[r2SCAN] interstitial H near the interfaces of HfO2 over SiO2 on Si(110), 1.7 Å into the amorphous HfO2 from interface 3, the second interface of SiO2 with HfO2, bonded to 1 O at charge +1, bonded to 2 Hf at charge -1 (remark: one site in one model; one charge is only metastable; the same calculation in HSE06 missed its lab check): thermodynamic transition level ε(+1/0) relative to the Si valence band maximum = 3.09 eV, thermodynamic transition level ε(+1/-1) relative to the Si valence band maximum = 1.11 eV, thermodynamic transition level ε(0/-1) relative to the Si valence band maximum = -0.87 eV
[r2SCAN] near-interface O vacancy in Si4O5N2/Si(001), 2.8 Å into the amorphous Si4O5N2 from interface 1, at a site bonded to 2 Si (remark: one site in one model; one charge is only metastable; the same calculation in HSE06 missed its lab check): thermodynamic transition level ε(+2/+1) relative to the Si valence band maximum = -0.68 eV